Simulation summary

Crystal & Symmetry & Method & Result \\
\hline
RbBaZrNbO$_{6}$ & No. 131 & r²SCAN & shear modulus 110 GPa; Young's modulus 272 GPa \\
LaMoO$_{4}$ & No. 14 & r2SCAN+U & energy of formation -2.85 eV per atom \\